Computed values

Formula	System	Theory	Remark	Transition-state energy (relative to the separated reactants) [eV]	Shift of the transition-state energy by the inhibitor (inhibited less uninhibited surface, each at its best site) [eV]
OH-terminated amorphous HfO2 (6.7 OH nm⁻²)	reaction O-H* + MoCl5 → O-MoCl4* + HCl at a full inhibitor layer of bis(dimethylamino)dimethylsilane (bound by SiMe2(NMe2)2 + H* → SiC4H12N* + C2H7N; 1.7 per nm²), less one molecule per cell,, 1.19 nm² cell	r²SCAN+rVV10	not checked against measurements; an unconfirmed saddle; one patch of a glass that a learned potential made	-1.47	0.47